Simulation summary

Within r2SCAN, an O atom (bonded to 1 In, 1 Ga and 2 Zn; 3.12 Å from the defect) at interstitial H (charge +1; as a hydroxyl; nearest metals Zn at 2.4 Å, In at 2.6 Å, In at 2.7 Å, Ga at 2.9 Å and In at 3.4 Å) in a-InGaZnO4 (low density, 5.53 g/cc) (remark: such values missed their lab check; a learned potential made the glass; includes a lasting rearrangement of the glass) is found to have a quadrupole coupling C_Q of ¹⁷O of 3.97 MHz and a field-gradient asymmetry η of 0.82.